Computed values

According to GGA-PBE, AsPS₄ (I-4, #82) (remark: doubtful) has a mean electronic relative permittivity of 7.476 and a long-wavelength refractive index (mean over directions) of 2.734.